Simulation summary

When randomly distributed substitutional Sn on Si sites in NiSi (Pnma, #62) (12.0 per 100 lattice sites, or 24% of the Si sites) is calculated with DFT-PBEsol, the shortest Sn–Sn distance is 2.90 Å, the d<sub>min</sub>(Sn–Si) is 2.71 Å, the d<sub>min</sub>(Sn–Ni) is 2.41 Å, the shortest Si–Si distance is 2.49 Å, the d<sub>min</sub>(Si–Ni) is 2.19 Å and the shortest Ni–Ni distance is 2.43 Å.